Computed values

crystal & symmetry & method & remark & result \\
\hline
B4AsP3 & Cm & DFT-PBEsol & - & harmonic mean of the directional hole effective masses 0.350 m_0; G$_{H}$ 154.2 GPa; aggregate Young's modulus Y (VRH) 351.3 GPa; highest Gamma-point phonon wavenumber of the calculated cell 785.0 cm-1; alloy formation enthalpy from the P63mc parent compounds BP and BAs 12.25 meV per atom; ν$_{H}$ 0.140 \\
MgCd$_{6}$SeTe$_{6}$ & R3m, no. 160 & DFT-PBEsol & - & harmonic mean of the directional hole effective masses 0.185 m_0; G$_{H}$ 14.11 GPa; aggregate Young's modulus Y (VRH) 38.02 GPa; elastic stiffness coefficient c$_{11}$ 64.60 GPa; elastic stiffness coefficient c$_{12}$ 32.27 GPa \\
Pb$_{3}$Zn$_{2}$SeTe$_{4}$ & R3m, no. 160 & DFT-PBEsol & - & harmonic mean of the directional hole effective masses 0.378 m_0 \\
Ca$_{3}$NbVO$_{8}$ & Cm, no. 8 & vdW-DF-C09 & doubtful & harmonic mean of the directional hole effective masses 2.386 m_0 \\
Ag$_{2}$SnS$_{2}$Se & Cmc2$_{1}$, no. 36 & DFT (r2SCAN) & doubtful & harmonic mean of the directional hole effective masses 0.242 m_0 \\
cesium hexafluoroosmate(V) & R-3m, no. 166 & DFT-PBEsol & doubtful & harmonic mean of the directional hole effective masses 9.192 m_0 \\
sodium antimonite & C2/c, no. 15 & DFT (r2SCAN) & - & harmonic mean of the directional hole effective masses 0.969 m_0; highest Gamma-point phonon wavenumber of the calculated cell 605.5 cm-1 \\
BaV$_{2}$As$_{2}$O$_{11}$ & R-3m, no. 166 & DFT (r2SCAN) & doubtful & harmonic mean of the directional hole effective masses 1.585 m_0 \\
MgCd2HgO4 & Cmmm & hybrid DFT (HSE06) & doubtful & harmonic mean of the directional hole effective masses 0.733 m_0 \\
PbBi$_{2}$TiO$_{6}$ & R3, no. 146 & DFT (r2SCAN) & - & harmonic mean of the directional hole effective masses 0.942 m_0 \\
yttrium tantalate & Cmc2$_{1}$, no. 36 & DFT (r2SCAN) & - & harmonic mean of the directional hole effective masses 2.125 m_0 \\
MgHgS$_{2}$ & R-3m, no. 166 & r²SCAN+D3(BJ) & - & harmonic mean of the directional hole effective masses 1.097 m_0 \\
CsYIn2BrCl5 & P1 & DFT-PBEsol & - & harmonic mean of the directional hole effective masses 1.473 m_0; G$_{H}$ 2.75 GPa; aggregate Young's modulus Y (VRH) 7.53 GPa; highest Gamma-point phonon wavenumber of the calculated cell 250.1 cm-1; alloy formation enthalpy from the R3 parent compounds CsYIn$_{2}$Cl$_{6}$ and CsYIn$_{2}$Br$_{6}$ -2.379 meV per atom; ν$_{H}$ 0.369 \\
Sr$_{2}$InO$_{3}$H & I4mm, no. 107 & DFT-PBEsol & - & harmonic mean of the directional hole effective masses 0.695 m_0 \\
Zn$_{5}$SeTe$_{4}$ & R3m, no. 160 & DFT (r2SCAN) & - & harmonic mean of the directional hole effective masses 0.247 m_0 \\
ZnHfN$_{2}$ & R-3m, no. 166 & DFT (r2SCAN) & - & harmonic mean of the directional hole effective masses 0.594 m_0 \\